Computed values

PET-MAD-S 1.6 (machine-learned potential) predicts that cinnabar CdTe in P3121 (on the lattice of HgTe) (remark: doubtful) has a GH of 15.03 GPa, a Hill-averaged Young's modulus of 39.27 GPa, an elastic stiffness constant C11 of 50.66 GPa, an elastic stiffness constant C12 of 19.36 GPa, an elastic stiffness constant C13 of 27.59 GPa and an elastic stiffness constant C33 of 55.72 GPa. Experimentally, unstrained CdTe (F-43m) has a shear modulus of 14.2 GPa. Experimentally, unstrained CdTe (zincblende, F-43m) has a Young's modulus of 37 GPa. PBEsol predicts that tetragonal In1 N2 Sc1 in P4/mmm has a GH of 120.9 GPa, a Hill-averaged Young's modulus of 300.5 GPa, an elastic stiffness constant C11 of 382.5 GPa, an elastic stiffness constant C12 of 82.72 GPa and an elastic stiffness constant C13 of 127.6 GPa. PET-OMat-S (machine-learned potential) gives trigonal Al2 C3 Hf8 N3 in P3m1 a GH of 119.9 GPa, a Hill-averaged Young's modulus of 293.6 GPa, an elastic stiffness constant C11 of 345.3 GPa, an elastic stiffness constant C12 of 94.93 GPa, an elastic stiffness constant C13 of 101.7 GPa and an elastic stiffness constant C33 of 314.4 GPa. PBE gives tetragonal Al1 N3 Sc2 in I4/mmm a GH of 154.7 GPa, a Hill-averaged Young's modulus of 369.9 GPa, an elastic stiffness constant C11 of 419.2 GPa, an elastic stiffness constant C12 of 53.15 GPa and an elastic stiffness constant C13 of 126.7 GPa. PET-MAD-S 1.6 (machine-learned potential) gives trigonal As1 In3 N1 P1 in P3m1 a GH of 30.60 GPa, a Hill-averaged Young's modulus of 80.80 GPa, an elastic stiffness constant C11 of 118.7 GPa, an elastic stiffness constant C12 of 51.54 GPa, an elastic stiffness constant C13 of 46.66 GPa and an elastic stiffness constant C33 of 148.8 GPa. MACE-MPA-0 (machine-learned potential) predicts that monoclinic Al1 Nb2 O8 Sc1 in Cm has a GH of 58.84 GPa, a Hill-averaged Young's modulus of 156.2 GPa, a ν_VRH of 0.328, an aggregate compressional wave velocity VP of 7.564 km s⁻¹, an isotropic aggregate VS of 3.828 km s⁻¹ and a ΘD (elastic) of 539.3 K. EAM (force field) predicts that cubic Al1 Pt1 W6 in Pm-3 has a GH of 126.1 GPa, a Hill-averaged Young's modulus of 329.2 GPa, an elastic stiffness constant C11 of 510.4 GPa, an elastic stiffness constant C12 of 167.8 GPa and an elastic stiffness constant C44 of 102.5 GPa. PET-OMat-S (machine-learned potential) gives tetragonal Hf1 S1 Si1 in P4/nmm a GH of 93.38 GPa, a Hill-averaged Young's modulus of 226.5 GPa, an elastic stiffness constant C11 of 269.8 GPa, an elastic stiffness constant C12 of 75.99 GPa, an elastic stiffness constant C13 of 73.29 GPa and an elastic stiffness constant C33 of 207.9 GPa. PBEsol gives tetragonal Pb4 Se1 Te3 in P4/mmm a GH of 27.42 GPa, a Hill-averaged Young's modulus of 68.77 GPa, an elastic stiffness constant C11 of 82.73 GPa, an elastic stiffness constant C12 of 52.25 GPa and an elastic stiffness constant C13 of 6.04 GPa. MACE-MPA-0 (machine-learned potential) gives GeSi2C2Sn in Imm2 a GH of 48.72 GPa and a Hill-averaged Young's modulus of 122.9 GPa. EDIP (force field) predicts that 4H-silicon carbide in P6_3mc (initial space group P63mc) has a GH of 152.2 GPa, a Hill-averaged Young's modulus of 372.9 GPa, an elastic stiffness constant C11 of 436.6 GPa, an elastic stiffness constant C12 of 128.9 GPa, an elastic stiffness constant C13 of 112.3 GPa and an elastic stiffness constant C33 of 453.1 GPa. In the lab, SiC (P63mc) shows a Young's modulus of 480 GPa (4H, single crystal, 298 K, p-type layer, doubly-clamped beams, resonant beam frequency), a C11 of 502 GPa (hexagonal (4H, 6H), single crystal, one value given for both 4H and 6H), a C12 of 95 GPa (hexagonal (4H, 6H), single crystal, one value given for both 4H and 6H), a C13 of 52 GPa (4H, 300 K) and a C33 of 565 GPa (hexagonal (4H, 6H), single crystal, one value given for both 4H and 6H). In the lab, SiC (phase not stated) shows a shear modulus of 190 GPa (typical value). PBEsol predicts that tetragonal Ba1 Hf1 O6 Sn1 Sr1 in P4/nmm has a GH of 99.79 GPa, a Hill-averaged Young's modulus of 248.6 GPa, an elastic stiffness constant C11 of 289.2 GPa, an elastic stiffness constant C12 of 113.1 GPa and an elastic stiffness constant C13 of 83.77 GPa. LDA gives YScAlN3 in P3m1 a GH of 130.7 GPa, a Hill-averaged Young's modulus of 326.1 GPa, an elastic stiffness constant C11 of 390.9 GPa, an elastic stiffness constant C12 of 138.6 GPa and an elastic stiffness constant C13 of 107.6 GPa. PET-OMat-S (machine-learned potential) gives Ge9Si in I-4m2 a GH of 44.20 GPa, a Hill-averaged Young's modulus of 105.8 GPa, an elastic stiffness constant C11 of 123.8 GPa, an elastic stiffness constant C12 of 14.21 GPa, an elastic stiffness constant C13 of 36.76 GPa and an elastic stiffness constant C33 of 100.5 GPa. PBEsol predicts that rock-salt germanium selenide in Fm-3m has a GH of 49.83 GPa, a Hill-averaged Young's modulus of 119.6 GPa, an elastic stiffness constant C11 of 188.2 GPa, an elastic stiffness constant C12 of 5.52 GPa, an elastic stiffness constant C44 of 32.41 GPa and a ν_VRH of 0.200. PET-MAD-S 1.6 (machine-learned potential) gives tetragonal Ag2 Al1 Ga1 Se4 in I-4 a GH of 17.86 GPa, a Hill-averaged Young's modulus of 48.23 GPa, an elastic stiffness constant C11 of 72.53 GPa, an elastic stiffness constant C12 of 47.29 GPa, an elastic stiffness constant C13 of 45.89 GPa and an elastic stiffness constant C33 of 62.56 GPa. GFN1-xTB (tight binding) gives cubic B1 In3 P4 in P-43m a GH of 27.89 GPa, a Hill-averaged Young's modulus of 74.86 GPa, an elastic stiffness constant C11 of 107.5 GPa, an elastic stiffness constant C12 of 64.79 GPa, an elastic stiffness constant C44 of 33.33 GPa and a ν_VRH of 0.342. PET-MAD-S 1.6+D3(BJ) (machine-learned potential) gives monoclinic Sb1 Sc1 Se2 Te1 in P2/m a GH of 20.62 GPa, a Hill-averaged Young's modulus of 51.03 GPa and a ν_VRH of 0.237. LDA predicts that hexagonal BP (boron phosphide) in P6_3/mmc (remark: doubtful) has a GH of 47.78 GPa, a Hill-averaged Young's modulus of 117.9 GPa, an elastic stiffness constant C11 of 410.4 GPa, an elastic stiffness constant C12 of 130.8 GPa, an elastic stiffness constant C13 of -3.64 GPa and an elastic stiffness constant C33 of 29.26 GPa. When BP (F-43m) is measured, the shear modulus is 136 GPa and the Young's modulus is 324 GPa. PET-OMat-S (machine-learned potential) gives orthorhombic Co1 Fe2 Pt1 in Cmcm a GH of 53.89 GPa and a Hill-averaged Young's modulus of 145.8 GPa. SevenNet-l3i5 (machine-learned potential) gives trigonal As2 In3 Sb1 in P3m1 a GH of 17.26 GPa, a Hill-averaged Young's modulus of 45.69 GPa, an elastic stiffness constant C11 of 67.72 GPa, an elastic stiffness constant C12 of 31.89 GPa, an elastic stiffness constant C13 of 29.09 GPa and an elastic stiffness constant C33 of 73.25 GPa. Stillinger-Weber (force field) gives trigonal Cd1 Te4 Zn3 in P3m1 a GH of 20.52 GPa, a Hill-averaged Young's modulus of 54.16 GPa, an elastic stiffness constant C11 of 83.60 GPa, an elastic stiffness constant C12 of 38.30 GPa, an elastic stiffness constant C13 of 32.90 GPa and an elastic stiffness constant C33 of 76.69 GPa. MEAM (force field) gives MnFe2 in C2/m a GH of 43.36 GPa, a Hill-averaged Young's modulus of 118.5 GPa, a ν_VRH of 0.366, an aggregate compressional wave velocity VP of 5.170 km s⁻¹, an isotropic aggregate VS of 2.376 km s⁻¹ and a ΘD (elastic) of 348.1 K. PET-MAD-S 1.6 (machine-learned potential) predicts that rhombohedral Al1 B4 P5 in R3m has a GH of 107.0 GPa, a Hill-averaged Young's modulus of 256.1 GPa, an elastic stiffness constant C11 of 284.1 GPa, an elastic stiffness constant C12 of 51.11 GPa, an elastic stiffness constant C13 of 63.53 GPa and an elastic stiffness constant C33 of 350.9 GPa.